First-principles data

With r²SCAN, we obtain for the (100) CaTi3N4 surface (#139) (remark: on (100), C next to Ti, H to Ca, N and Ti) an activation barrier E_a for CH4(ads) dissociation calculated with the r2SCAN functional of 1.07 eV, a r2SCAN activation energy for CH4 dissociation from the gas phase of 0.937 eV and a r2SCAN transition-state energy for CH4 dissociation of 0.94 eV.

With r²SCAN, we obtain for the (11-20) Ca4RuO6 surface (#167) (remark: on (11−20), C next to Ca, H to Ca and O) an activation barrier E_a for CH4(ads) dissociation calculated with the r2SCAN functional of 1.00 eV, a r2SCAN activation energy for CH4 dissociation from the gas phase of 0.798 eV and a r2SCAN transition-state energy for CH4 dissociation of 0.80 eV.